Simulation summary

When the (11-20) surface plane of S (space group Pm-3m, no. 221) (8.9-Å-thick slab) is calculated with PBEsol+D3(BJ), the mean density of states in a window of roughly ±0.2 eV centred on EF is 0.494 states/eV per atom. We ran LDA on a sheet of HfTiSe4 (space group C2/m) (3 layers) (remark: doubtful) and found that its mean density of states in a window of roughly ±0.2 eV centred on EF is 0.190 states/eV per atom. When the (11-20) surface plane of CdSiP2 (space group R3m, no. 160) (5.9-Å-thick slab) is calculated with GGA-PBEsol, the mean density of states in a window of roughly ±0.2 eV centred on EF is 0.473 states/eV per atom. We ran r2SCAN+D4 on the (3 1 1) surface plane of cubic LaH2 (10.1-Å-thick slab) and found that its mean density of states in a window of roughly ±0.2 eV centred on EF is 0.350 states/eV per atom. We ran GGA-PBEsol on a (001)-cut slab of SnAuCu (thickness t ≈ 13 Å) and found that its mean density of states in a window of roughly ±0.2 eV centred on EF is 0.401 states/eV per atom. When the (1 1 0) surface plane of VTiC2 (space group P4/mmm, no. 123) (8.4-Å-thick slab) is calculated with GGA-PBE, the mean density of states in a window of roughly ±0.2 eV centred on EF is 0.328 states/eV per atom. We ran RPBE on the (110) surface of ZrS (space group P4/nmm) (5.1 Å film) and found that its mean density of states in a window of roughly ±0.2 eV centred on EF is 0.555 states/eV per atom. We ran GGA-PBEsol on a (010)-cut slab of AuSe (thickness t ≈ 8 Å) and found that its mean density of states in a window of roughly ±0.2 eV centred on EF is 0.283 states/eV per atom. We ran GGA-PBEsol on a (010) film of Sc2Pt3Si2 (about 9 Å thick, with Lu for the outermost Sc) and found that its mean density of states in a window of roughly ±0.2 eV centred on EF is 0.469 states/eV per atom. We ran GGA-PBE on AgAl (space group I41/amd) and found that its mean density of states in a window of roughly ±0.2 eV centred on EF is 0.353 states/eV per atom and its average Fermi velocity is 10.38 10⁵ m/s. We ran LDA on the (1 0 0) surface plane of LiZr (space group P4/nmm, no. 129) (9.0-Å-thick slab) and found that its mean density of states in a window of roughly ±0.2 eV centred on EF is 0.888 states/eV per atom. When the (1 0 0) surface plane of BaSi (space group Cmcm, no. 63) (7.4-Å-thick slab) is calculated with r²SCAN, the mean density of states in a window of roughly ±0.2 eV centred on EF is 0.751 states/eV per atom. When the (10-10) surface plane of W2Ta (space group P-3m1, no. 164) (7.9-Å-thick slab) is calculated with GGA-PBEsol, the mean density of states in a window of roughly ±0.2 eV centred on EF is 0.994 states/eV per atom. When a (001)-cut slab of AgZr2 (approximately 12 Å thick, with Ti on the outermost Zr sites) is calculated with r²SCAN (remark: doubtful), the mean density of states in a window of roughly ±0.2 eV centred on EF is 0.724 states/eV per atom and the spin polarization near the Fermi level is 12.83 %. When Re (space group P63/mmc, no. 194) is calculated with GGA-PBE, the mean density of states in a window of roughly ±0.2 eV centred on EF is 0.732 states/eV per atom and the average Fermi velocity is 5.252 10⁵ m/s. When the (0 0 1) surface plane of fcc In (12.0-Å-thick slab) is calculated with GGA-PBEsol (remark: doubtful), the mean density of states in a window of roughly ±0.2 eV centred on EF is 0.481 states/eV per atom. We ran GGA-PBEsol on a (100)-cut slab of Pd3Co4 (≈10-Å-thick layer, film plane {211} in the underlying cubic frame, outermost Pd exchanged for Ir) and found that its mean density of states in a window of roughly ±0.2 eV centred on EF is 1.104 states/eV per atom, its spin polarization near the Fermi level is -52.60 % and its largest local magnetic moment (spin contribution) is 1.903 μ_B. We ran LDA on the (10-10) surface plane of hcp Pb (12.0-Å-thick slab) and found that its mean density of states in a window of roughly ±0.2 eV centred on EF is 0.547 states/eV per atom. When rammelsbergite (NiAs2) (space group Pnnm, no. 58) is calculated with r2SCAN+rVV10, the mean density of states in a window of roughly ±0.2 eV centred on EF is 0.354 states/eV per atom. When the (100) surface of ε-Ag3Sn (space group Pmmn) (4.8 Å film) is calculated with GGA-PBEsol, the mean density of states in a window of roughly ±0.2 eV centred on EF is 0.467 states/eV per atom. When the (11-20) surface plane of delafossite CoPdO2 (4.3-Å-thick slab) is calculated with GGA-PBE, the mean density of states in a window of roughly ±0.2 eV centred on EF is 0.897 states/eV per atom. When the (001) surface of rock-salt TiN (space group Fm-3m) (6.4 Å film) is calculated with RPBE, the mean density of states in a window of roughly ±0.2 eV centred on EF is 0.414 states/eV per atom. When the (0 0 1) surface plane of Co2PtSi6 (space group Immm, no. 71) (11.4-Å-thick slab) is calculated with GGA-PBEsol, the mean density of states in a window of roughly ±0.2 eV centred on EF is 0.463 states/eV per atom. When a (0001)-cut slab of Ti (approximately 12 Å thick, with Cu on the outermost Ti sites) is calculated with GGA-PBEsol (remark: doubtful), the mean density of states in a window of roughly ±0.2 eV centred on EF is 0.587 states/eV per atom.